DFT results

Compound  Case  Functional  Remark  Result
gaseous [TaF5]2  name: tantalum pentafluoride dimer  r²SCAN-D4//ωB97X-D3(BJ)  not checked against measurements  vertical ionization energy 13.49 eV; adiabatic ionization energy 12.63 eV; vertical electron affinity 1.50 eV; adiabatic electron affinity 1.73 eV; anion vertical detachment energy 2.86 eV
perovskite BaSnO3  (110) film at 0% biaxial strain, space group C2/m  LDA  not checked against measurements; its symmetry isn't settled  strain energy relative to the stress-free cell 0.0 meV per formula unit; mean in-plane stress (positive if tensile) 0.0 GPa
amorphous 5:1:6 indium-gallium-zinc oxide  O atom (neighbours Zn at 1.89 Å (which has 4 O), Zn at 1.91 Å (4 O), Zn at 2.07 Å (3 O), In at 2.21 Å (7 O); 2.88 Å from the defect) at an O vacancy (charge 0; the missing O was bonded to 1 In and 3 Zn; nearest metals In at 1.5 Å, Zn at 1.5 Å, Zn at 2.4 Å, Zn at 2.9 Å and In at 3.5 Å)  r²SCAN with half a core hole  such values missed their lab check; a learned potential made the glass; it may ionize in a larger cell  shift of the onset of the O K-edge absorption (relative to the same atom without the defect) 0.53 eV; shift of the centroid of the O K-edge absorption (relative to the same atom without the defect) 0.22 eV
one Pb atom on free-standing monolayer h-BN with a 21.8° tilt boundary of pentagons and heptagons, with B-B bonds  -  r²SCAN+rVV10  this method missed its lab check  binding energy (at its deepest site, against the free atom, positive if bound) 0.67 eV; energy relative to the free atom (at the transition state for passing through) 6.71 eV; energy relative to bulk Pb (at its deepest site) 2.43 eV; energy relative to bulk Pb (at the transition state for passing through) 9.81 eV; energy relative to an adatom on the pristine sheet (at its deepest site) -0.14 eV; energy relative to an adatom on the pristine sheet (at the transition state for passing through) 7.23 eV